Calculated properties

crystal & symmetry & system & theory & result \\
\hline
AlIn$_{3}$NAs$_{3}$ & P3m1 & -1.2% (0001) biaxial strain & DFT-PBEsol & E$_{strained}$ − E$_{unstrained}$ 2.786 meV per atom; mean in-plane stress (negative in compression) -1.561 GPa \\
Ir$_{3}$Mo & P6$_{3}$/mmc & -1.5% (0001) biaxial strain & DFT-PBEsol & E$_{strained}$ − E$_{unstrained}$ 16.03 meV per atom; mean in-plane stress (negative in compression) -12.42 GPa \\
Cu3Au-type Ni$_{3}$Pt & - & +2.4% shear, axes [110] and [001] & PET-OMat-S (machine-learned potential) & E$_{strained}$ − E$_{unstrained}$ 2.561 meV per atom; shear stress σ$_{s}$ 2.821 GPa \\
Cu$_{2}$Ga$_{2}$Sr$_{3}$O$_{5}$Se$_{2}$ & I4/mmm & uniaxial strain ε = +0.5% along [100] & DFT-PBEsol & E$_{strained}$ − E$_{unstrained}$ 0.100 meV per atom; tension-positive uniaxial stress 0.479 GPa \\
Cu$_{3}$NiPt$_{4}$ & P4/mmm & uniaxial strain ε = -1.5% along [100] & EAM (force field) & E$_{strained}$ − E$_{unstrained}$ 0.794 meV per atom; tension-positive uniaxial stress -1.279 GPa \\
Zn$_{2}$Mg$_{2}$HgSeTe$_{4}$ & Cm & +2% (010) biaxial strain & DFT-PBEsol & E$_{strained}$ − E$_{unstrained}$ 5.551 meV per atom; mean in-plane stress (negative in compression) 1.506 GPa \\
PtSn4-type Sn$_{4}$Ir & - & under biaxial strain of -3.6% in the (010) plane, other dimensions fixed & DFT-r2SCAN & E$_{strained}$ − E$_{unstrained}$ 42.66 meV per atom; mean in-plane stress (negative in compression) -8.936 GPa \\
PtRhMo$_{2}$ & Cmmm & +2.25% shear, axes [100] and [010] & SevenNet-l3i5 (machine-learned potential) & E$_{strained}$ − E$_{unstrained}$ 3.100 meV per atom; shear stress σ$_{s}$ 2.891 GPa \\